Calculated properties

tetragonal Rb2CuBr2Cl4 (space group #139); r²SCAN+rVV10; energy above the convex hull: 56 meV/atom; atomization energy per atom: 2.84 eV per atom; crystal density: 3.58 g cm⁻³
monoclinic La3Pd7Ga4 (space group #12); r2SCAN; shortest Pd–Ga bond length: 2.53 Å; shortest La–Pd bond length: 2.99 Å
orthorhombic Ag3Au (space group #47); r2SCAN; E_form: -0.05 eV per atom
SrCo2B2 (space group I4/mmm); r2SCAN; E_form: -0.29 eV per atom
orthorhombic LaMgPd2In4 (space group #38); r2SCAN (remark: metallic, and in good metals electrons carry most of the heat); bulk modulus divided by modulus of rigidity: 2.65; speed of sound (longitudinal): 3.88 km/s; transverse sound velocity: 1.95 km/s; Debye velocity: 2.18 km/s; Debye temperature: 230 K; minimum lattice thermal conductivity κ_min: 0.54 W/(m K)
monoclinic Mg2MnNb2O8 (space group #15); r²SCAN+U; shortest Nb–O bond length: 1.82 Å; shortest Mg–O bond length: 1.99 Å; shortest Mn–O bond length: 2.13 Å
cubic SrCaPd4 (space group #216); r2SCAN; unscreened Drude plasma energy: 3.27 eV; lowest plasmon energy: 8.39 eV; −ε′/ε″ (633 nm): 0.30; solar absorptivity of the opaque material: 43 %; visible light transmittance of a 10 nm film: 29 %; avg. Im ε_inter for λ from 800 to 2500 nm: 32
Ba2IrGa3 (space group P63/mmc); r2SCAN; DOS at the Fermi level (SOC included): 0.59 per eV per atom
orthorhombic FrLi2P (space group #59); r²SCAN+rVV10; band-gap shift per unit pressure: 133 meV/GPa; theoretical band gap volume deformation potential: -2.98 eV; theoretical slope of the minimum direct gap vs. ln(V/V0): -2.98 eV; bulk modulus −V(∂P/∂V): 22.4 GPa
orthorhombic Pd5Ga2 (space group #62); r2SCAN; Pd 4d projected DOS at the Fermi level (states/eV per Pd atom): 0.19; Ga 4s projected DOS at the Fermi level (states/eV per Ga atom): 0.071; Ga 4p projected DOS at the Fermi level (states/eV per Ga atom): 0.22
triclinic Tl2PbCuF6 (space group #2); r2SCAN; E_form: -2.06 eV per atom
Hf7SiO16 (space group P1); r²SCAN shifted to the HSE06 gap; direct absorption edge (α = 1 μm⁻¹): 6.17 eV; theoretical absorption threshold measured from the band-gap energy: 0.07 eV; direct absorption edge (α = 10 μm⁻¹): 6.70 eV; coefficient of direct absorption for 589 nm light: 0.00 per μm; ideal PCE at 0.5 μm absorber thickness (direct transitions only): 0.0 %
hexagonal MnPd3 (space group #194); r2SCAN; B0: 161 GPa
Zr6ZnAl (space group P4/mmm); r2SCAN; mean atomic volume: 20.7 Å³ per atom
Y2Pt3AgGa4 (space group P-4m2); r2SCAN; unscreened Drude plasma energy: 4.73 eV; lowest principal unscreened plasma frequency: 2.77 eV; lowest plasmon energy: 14.34 eV; −ε′/ε″ (633 nm): 0.76; solar absorptivity of the opaque material: 35 %; visible light transmittance of a 10 nm film: 39 %
cubic ZnGeF6 (space group #225); r2SCAN; theoretical bandgap: 5.18 eV